First-principles data

compound  space group  case  functional  calculated E$_{g}$ [eV]
MoIrSi  Imma  -  WC  0.00
RbLaSnBr6  P312  -  r2SCAN+SOC  3.32
Zr$_{5}$TiN$_{6}$  P4/mmm  -  WC  0.00
Cd$_{3}$Zn$_{2}$SSe$_{4}$  Imm2  ε$_{biax}$ = +1.5% in the (001) plane, all other strains zero  AK13  2.21